Calculated properties

Crystal & Symmetry & Case & Functional & Density of states within about 0.4 eV of the Fermi level [states/eV per atom] \\
\hline
Hf3Co2Cu3 & P31m & Ir substituting for Co, 1 in 6 & HSE06 & 0.397 \\